DFT results

PET-OMat-S (machine-learned potential) predicts that chalcopyrite CuInS₂ has a Tr(κ_L)/3 at 300 K of 7.218 W m-1 K-1, a κ_ph(300 K) perpendicular to the c axis of 7.188 W m-1 K-1, a c-axis lattice thermal conductivity at 300 K of 7.277 W m-1 K-1 and an orientation-averaged phonon thermal conductivity at 300 K for isotopically pure material of 7.241 W m-1 K-1. Experiment gives it a thermal conductivity of 0.037 W/(cm K) (chalcopyrite). DFT-PBEsol predicts that YAlSi in P4/nmm, #129 has a ρ_ab (phonon-limited, 300 K) of 38.71 μΩ cm, a phonon-limited resistivity along the c axis at 300 K of 34.80 μΩ cm, an e-ph coupling constant of 0.471 and an electronic mean free path at T = 300 K of 4.791 nm. MACE-MPA-0 (machine-learned potential) gives InGa₃Sb₃As in Pmm2, #25 (remark: without LO-TO splitting) a highest-frequency Γ mode without LO–TO splitting of 218 1/cm. DFT-PBEsol predicts that ZrGa₂Al in I-4m2, #119 has a volume per atom of 17.0 Å^3/atom. DFT (LDA) gives HgZnSSe in R3m, #160 (remark: doubtful: the gap is so narrow that the bands may be crossed or inverted) a calculated VBM–CBM gap of 0.07 eV. HSE06+D3 predicts that H₄SnNCl₃ in R3, #146 (pressure: 4.5 GPa) has an a-axis lattice constant of 7.108 Å, a cell length c of 10.11 Å, a ρ_calc of 2.738 g cm⁻³, a mean nearest-neighbor separation of 1.584 Å, a smallest first-neighbour distance of chlorine of 2.155 Å and a longest center-to-vertex distance in the Cl coordination polyhedron of 2.155 Å. r²SCAN+D3(BJ) gives ordered In₁.₅Ga₀.₅Te₅ in Cm, #8 a calculated VBM–CBM gap of 0.98 eV. rSCAN predicts that Hf₂Ti₂O in P4/mmm, #123 (uniaxially strained by -1% along [110]) has a volume per atom of 15.9 Å^3/atom. PET-OMat-S (machine-learned potential) predicts that PbZn₃S₂Se₂ in Cmm2, #35 has a volume per atom of 24.7 Å^3/atom. DFT-HSE06 gives In₃AlP₂Sb₂ in P3m1, #156 (remark: without LO-TO splitting) a highest-frequency Γ mode without LO–TO splitting of 414 1/cm. DFT-HSE06 gives AgAlSeTe in I2₁2₁2₁, #24 a calculated VBM–CBM gap of 2.06 eV. DFT-PBEsol gives Ra2HgSeO6 in Fm-3m a formation enthalpy of -1.53 eV per atom.